Calculated properties

Formula	Space group	System	Method	Calculated E_gap [eV]	experiment
Mn2FePtNi4	Pmm2	(010)-plane biaxial strain: +3%, cell clamped out of plane	r2SCAN	0.00	-
BaSeO4	F-43m	pressure: 2.5 GPa	HSE06@PBE	5.30	-
Ti4ZnSnN2	P-6m2	-0.5% isotropic strain within the (0001) plane	PBE	0.00	-
SiO2	P6222	-	r2SCAN+D3(BJ)	6.35	SiO2 (phase not stated): band gap = 8.8 eV